Simulation summary

Q: What does HSE06 give for the Mnᵢ–Ga_Si complex in diamond cubic Si in Fd-3m (charge +1, spin 5/2, about C3v symmetry, nucleus: Mn with 1 Ga at 2.47 Å and 9 Si at 2.52 to 2.82 Å, part of the defect and with the most spin) (remark: transition-metal guests' couplings missed their lab check; the orbital term is left out, and may be large)?
A: The ⁵⁵Mn A-tensor principal component (smallest in magnitude) is -89.2 MHz, the ⁵⁵Mn A-tensor principal component (middle by magnitude) is -89.2 MHz, the ⁵⁵Mn principal hyperfine coupling constant (largest in magnitude) is -91.5 MHz and the contact hyperfine coupling of manganese-55 arising from core spin polarization is -207 MHz.

Q: What does HSE06 give for the Liᵢ–Mn_Ga complex in wurtzite GaN in P6₃mc (charge 0, spin 5/2, about Cs symmetry, nucleus: Mn with 4 N at 1.99 to 2.15 Å and 1 Li at 2.31 Å, part of the defect and with the most spin) (remark: transition-metal guests' couplings missed their lab check; the orbital term is left out, and may be large)?
A: The ⁵⁵Mn A-tensor principal component (smallest in magnitude) is -88.9 MHz, the ⁵⁵Mn A-tensor principal component (middle by magnitude) is -90.0 MHz, the ⁵⁵Mn principal hyperfine coupling constant (largest in magnitude) is -91.3 MHz and the contact hyperfine coupling of manganese-55 arising from core spin polarization is -223 MHz.